Crystal & Symmetry & System & Functional & ⟨δ⟩ relative to Ir metal [mm/s] \\
\hline
monoclinic CoIr$_{6}$Pt & No. 12 & 193Ir Mössbauer spectrum & r²SCAN & 0.10 \\
rhombohedral La$_{6}$RhIr$_{2}$Pt & No. 146 & 193Ir Mössbauer spectrum & r²SCAN & 3.48 \\
rhombohedral Mg$_{2}$Ta$_{2}$Ir$_{3}$ & No. 166 & 193Ir Mössbauer spectrum & r²SCAN & 1.24 \\
orthorhombic Sc$_{5}$Ir$_{6}$In & No. 71 & 193Ir Mössbauer spectrum & r²SCAN & 0.54 \\
monoclinic Ir$_{6}$InB$_{5}$ & No. 12 & 193Ir Mössbauer spectrum & r²SCAN & -0.10 \\
orthorhombic Y$_{6}$Ir$_{5}$Pd & No. 71 & 193Ir Mössbauer spectrum & r²SCAN & 1.53 \\
hexagonal SrIr$_{6}$SiAs$_{3}$ & No. 187 & 193Ir Mössbauer spectrum & r²SCAN & -1.31 \\
monoclinic Hf$_{6}$RuIr$_{5}$ & No. 10 & 193Ir Mössbauer spectrum & r²SCAN & 1.19 \\
Nb2CoIrGe2 & Pm & 193Ir Mössbauer spectrum & r²SCAN & 1.35 \\
orthorhombic La$_{3}$Ir$_{3}$Zn$_{2}$ & No. 63 & 193Ir Mössbauer spectrum & r²SCAN & 1.78 \\
V2RuIr5 & Amm2 & 193Ir Mössbauer spectrum & r²SCAN & 0.87 \\
orthorhombic NiRh$_{6}$Ir$_{5}$ & No. 65 & 193Ir Mössbauer spectrum & r²SCAN & 0.57 \\
orthorhombic Zr$_{6}$WIr$_{5}$ & No. 71 & 193Ir Mössbauer spectrum & r²SCAN & 1.51 \\
tetragonal Y$_{5}$RhIr$_{4}$ & No. 123 & 193Ir Mössbauer spectrum & r²SCAN & 1.41 \\
tetragonal FeRh$_{15}$Ir$_{4}$ & No. 123 & 193Ir Mössbauer spectrum & r²SCAN & 0.68 \\
tetragonal Ca$_{2}$Ir$_{3}$PdGa$_{4}$ & No. 115 & 193Ir Mössbauer spectrum & r²SCAN & 0.71 \\